Simulation summary

Calculations on polar Pca2₁ HfO2 containing Er on 18.8% of cation sites together with compensating O-site vacancies on 4.69% of O sites (fully relaxed, single Hf26Er6O61 SQS) with r2SCAN+rVV10 (remark: the polar phase is strongly distorted) yield a volume per cation of 33.86 Å³ and a mean polar off-site displacement of the anion sublattice from fluorite of 0.166 Å.
With r2SCAN+rVV10//rev-vdW-DF2, we obtain for the reaction HMe-amd* → Me-amd* + H* on Al/Rh-terminated RhAl(110) (HMe-amd: N,N'-dimethylacetamidine, Me-amd: N,N'-dimethylacetamidinate) (remark: the same calculation in rev-vdW-DF2 missed its lab check) an energy barrier for the surface reaction from the adsorbed initial state of 0.46 eV and a transition-state energy relative to the gas-phase reactant of -1.10 eV.
Calculations on the gas-phase reaction BiH2(NCO) → BiH + HNCO with PBE0-D3(BJ) (remark: not checked against measurements; spin-orbit coupling is treated only roughly) yield a ΔH(298 K) of reaction of 22.1 kJ mol⁻¹ and a ΔS_rxn at 298 K and 1 bar of 123 J/(mol K).
With r2SCAN + SOC, we obtain for CsCl-type IrAl (structure optimized with r2SCAN) a mean Fermi velocity v_F of 8.18 ×10⁵ m/s.
Calculations on the etch step *HfF5 + *O + HF(g) + HF(g) → *HfF5-F + *O-H + HF(g) (HF splitting its H-F bond over HfF5 and O, with a second HF as the proton's relay) on fluorinated (-111) facet of m-HfO2 carrying 18.3 F per square nanometre (1.31 nm² supercell) with HSE06-D3(BJ)//r2SCAN+rVV10 (remark: not checked against measurements; the surface is metastable, as it has a lower form) yield a total adsorption energy of both molecules before reaction, negative if bound of -1.39 eV.
With r2SCAN+rVV10, we obtain for the reaction O-SiH3* + H → O-SiH2* + H2 (hydrogen abstraction by a radical; following O-H* + SiH3(NiPr2) → O-SiH3* + HNiPr2; the grafted Si is bonded to one O of the surface) on α-cristobalite SiO2(101) with a single-silanol surface concentration of 4.9 × 10¹⁴ cm⁻² (cell area 1.63 nm²) (remark: not checked against measurements; no other adsorption site was searched) an E(pre-reaction complex) − E(surface) − E(gas-phase reactant) of -0.09 eV.
With harmonic transition-state theory on RPBE//rev-vdW-DF2, we obtain for the dissociation of adsorbed Al(CH3)3I into adsorbed Al(CH3)3 and I on Mo(111) a lg(k_fwd/s⁻¹) at 200 °C of 9.6, a lg(k_fwd/s⁻¹) at 300 °C of 10.1, a lg(k_fwd/s⁻¹) at 400 °C of 10.4 and a log10(k_rev/s⁻¹) at 300 °C, per site at unit coverages of -6.2.
With r²SCAN, we obtain for an O atom (bonded to 2 In, 1 Ga and 1 Zn; 3.49 Å from the defect) at interstitial H (charge -1; as a hydroxyl; nearest metals Ga at 2.3 Å, Ga at 2.4 Å, Zn at 2.4 Å, In at 2.6 Å and Zn at 2.7 Å) in non-crystalline InGaZnO4 (remark: such values missed their lab check; a learned potential made the glass; it may ionize in a larger cell; metals trap two of the electrons, and in HSE06 such forms are almost never as stable as charge +1; includes a lasting rearrangement of the glass) a ¹⁷O quadrupolar coupling constant C_Q of -2.81 MHz and a quadrupolar asymmetry of 0.59.
With scalar-relativistic r2SCAN, we obtain for a system of two uncharged S atoms in free space (energies in the center-of-mass system, collision at zero impact parameter, lowest state found) (remark: not checked against measurements) an internuclear separation at closest approach for E = 1000 eV of 0.4286 Å and an internuclear separation at closest approach for E = 3000 eV of 0.2636 Å.
With ωB97X-D3(BJ), we obtain for gaseous Ru(tBu-dad)⁻ (doublet, anion of: (1,4-di-tert-butyl-1,4-diazabutadiene)ruthenium) a Ru Hirshfeld charge of -0.05 e, a Hirshfeld charge on the 1,4-di-tert-butyl-1,4-diazabutadiene ligand of -0.96 e, a Hirshfeld ρ_s(Ru) of 0.82 and a Hirshfeld spin population on the 1,4-di-tert-butyl-1,4-diazabutadiene ligand of 0.18.
Calculations on the reaction Zn (adatom) + In (top layer) → Zn (top layer) + In (adatom) (incorporation of an adatom) on clean InN(10-10) surface (1.61 nm² supercell) with rev-vdW-DF2//r2SCAN+rVV10 (remark: not checked against measurements) yield a reaction energy for incorporation (negative = exothermic) of -0.75 eV.
With rev-vdW-DF2//r2SCAN+rVV10, we obtain for H2O adsorbed on a full inhibitor layer of butylphosphonic acid (bound by BuPO3H2 → PC4H10O3* + ½ H2; 5.7 per nm²) on bare Ru(0001) (1.57 nm² cell) (remark: r2SCAN+rVV10 missed its lab check on layers' densities and losses; includes a rearrangement of the surface) an adsorption energy of the intact molecule, negative when bound of -0.60 eV.